compound  symmetry  case  theory  remark  result
Cr1 Fe1 Pd2 Pt4  P4/mmm, tetragonal  -  DFT-PBEsol  -  volume 14.3 Å³/atom
CdO  R3m  N substituting for O (site 1 of 3), 1 in 12  DFT-r2SCAN  -  net spin moment of the cell 1.031 μB; largest spin moment on one atom 0.619 μB
Co4Pt5Zn  P4/mmm  -  DFT-r2SCAN  -  lattice constant a 2.710 Å; lattice constant c 18.44 Å; density 15.66 g/cm³; mean distance to the nearest neighbour 2.652 Å; shortest distance between two atoms 2.641 Å
WAlO4  P21/c  (010) surface, 9.0 Å film  TM  doubtful: it includes the strain energy of another functional's geometry  surface energy 1.26 J/m2
Mn1 O6 Sr2 Zr1  Fm-3m, cubic  -  DFT-PBEsol  not the ground state  formation energy -2.89 eV/atom
Bi2 O4 Zn1  C2/m, monoclinic  Pb atom occupying a Bi lattice site (Pb_Bi), 1 out of 8  DFT-r2SCAN  -  lattice constant a 10.33 Å; lattice constant b 3.419 Å; lattice constant c 6.602 Å; change in volume per atom -0.778 %
Ca2 In1 Pd1  P4/mmm, tetragonal  -  vdW-DF-cx  -  density of states within about 0.4 eV of the Fermi level 0.537 states/eV per atom
As3 Ga8 P5  P3m1, trigonal  Al atom occupying a Ga lattice site (Al_Ga) (site 2 of 8), 1 out of 24  DFT-PBEsol  -  substitution energy -0.34 eV
WTi2Si2C5  R3m  neutral Si vacancy (site 1 of 2), 40-atom cell, from the pure elements  DFT-HSE06  doubtful: it includes the strain energy of another functional's geometry  formation energy 6.47 eV
Ga1 Tl2 Zr1  Fmmm, orthorhombic  -  HSE12s  -  calculated band gap 0.00 eV
Pt5 Zn4 Zr1  P4/mmm, tetragonal  (110) face, 8.2 Å slab  DFT-HSE06  -  density of states within about 0.2 eV of the Fermi level 0.330 states/eV per atom
Ir3 Nb1  Pm-3m, cubic  Sb atom occupying an Ir lattice site (Sb_Ir), 1 out of 24  r²SCAN+SOC  -  density of states within about 0.4 eV of the Fermi level 0.387 states/eV per atom
Al5 Au1 Ru4  P4/mmm, tetragonal  -  DFT (LDA)  doubtful: it includes the strain energy of another functional's geometry  formation energy -0.62 eV/atom
Ta3W2Mo  P3m1  (11-20) surface, 4.6 Å film  DFT-HSE06  -  density of states within about 0.2 eV of the Fermi level 1.034 states/eV per atom
Ba3 Cu2 Mg2 Sb4  P-3m1, trigonal  neutral missing Sb atom (v_Sb) (4-fold site), supercell of 44 atoms  DFT (LDA)  -  calculated gap between filled and empty levels 0.000 eV
anticotunnite dimagnesium silicide  -  -  vdW-DF2  -  density of states within about 0.4 eV of the Fermi level 0.213 states/eV per atom